## single Cu adatom on Cu(100) with 25% of the surface-layer atoms replaced by Ir
transition-state theory on r2SCAN+rVV10 results
remark: not checked against measurements; the adatom is partly embedded, or the surface buckles under it; the added element's arrangement is assumed
single-path hopping rate in the most favorable direction at 25 °C: 38000 s⁻¹
single-path hopping rate in the most favorable direction at 100 °C: 1.5e+06 s⁻¹
single-path hopping rate in the most favorable direction at 250 °C: 1e+08 s⁻¹
single-path hopping rate in the most favorable direction at 400 °C: 1.1e+09 s⁻¹